Within PET-OMat-S (machine-learned potential), a neutral Ni-on-Sc antisite in Sc2NiAl8 (P4/mmm) (44-atom cell, from the pure elements) is found to have a defect formation energy of 1.75 eV.
A neutral B interstitial in CaCu2Ge (P63/mmc) (32-atom cell, from the pure elements) was studied in DFT (PBEsol), where its defect formation energy equals 1.47 eV.
Within optB88-vdW, a neutral B interstitial in Pd5HgAs (P4/mmm, tetragonal) (28-atom supercell, referenced to the pure elements) (remark: doubtful: it includes the strain energy of another functional's geometry) is found to have a defect formation energy of 1.14 eV.
Neutral antisite Ga on the Al sublattice (4-fold site) in Sr2Au4GaAl3 (P-4m2, tetragonal) (30-atom supercell, referenced to the pure elements) was studied in DFT (r2SCAN), where its defect formation energy equals 0.08 eV.
Neutral antisite Se on the Te sublattice (site 3 of 4) in Ge7SSe2Te4 (Cm, monoclinic) (42-atom supercell, referenced to the pure elements) was studied in r2SCAN+SOC (remark: doubtful: it includes the strain energy of another functional's geometry), where its defect formation energy equals -0.27 eV.
Within hybrid DFT (HSE06), neutral antisite Fe on the Al sublattice (12-fold site) in ZrFe4Al8 (I4/mmm, tetragonal) (26-atom supercell, referenced to the pure elements) (remark: doubtful: it includes the strain energy of another functional's geometry) is found to have a defect formation energy of -0.12 eV.
Neutral antisite Sn on the Se sublattice (site 2 of 3) in TaSn4S7Se3 (P3m1, trigonal) (45-atom supercell, referenced to the pure elements) was studied in PET-OMAD-S (machine-learned potential) (remark: doubtful: it includes the strain energy of another functional's geometry), where its defect formation energy equals 0.71 eV.
Within DFT (r2SCAN), neutral antisite Fe on the Ca sublattice in double perovskite Ca2FeSbO6 (40-atom supercell, referenced to the pure elements) (remark: not the ground state) is found to have a defect formation energy of 5.11 eV.
Within r2SCAN+SOC, a neutral Ta monovacancy (15-fold site) in Ta4Ga2N (Pbam, orthorhombic) (28-atom supercell, referenced to the pure elements) (remark: doubtful: it includes the strain energy of another functional's geometry) is found to have a defect formation energy of 2.58 eV.
Within MACE-MPA-0 (machine-learned potential), a neutral Si monovacancy in plutonium disilicide (P6/mmm, hexagonal) (36-atom supercell, Pu-rich conditions) (remark: not the ground state) is found to have a defect formation energy of -0.20 eV.
Within DFT (PBEsol), a neutral Ti monovacancy in cadmium titanate (Pmc21, orthorhombic) (40-atom supercell, referenced to the pure elements) is found to have a defect formation energy of 15.17 eV.
Within hybrid DFT (HSE06), a neutral S monovacancy (4-fold site) in manganese thiochromite (P-1, triclinic) (28-atom supercell, referenced to the pure elements) (remark: doubtful: it includes the strain energy of another functional's geometry) is found to have a defect formation energy of 2.69 eV.